Simulation summary

## a free-standing (-111) film of 6 cation layers cut from monoclinic (P21/c) HfO2, bare, doped with 1 Mg for Hf and 1 O vacancy per 44 Å² cell, dopants in the outermost cation layer
r²SCAN on r²SCAN+rVV10 geometries results
remark: not checked against measurements
solution energy (taking up rock-salt MgO and giving off monoclinic HfO2): 0.277 eV per Mg
vacuum-level offset of the doped film minus that of the undoped film (dopant-side face relative to the opposite face): -0.30 eV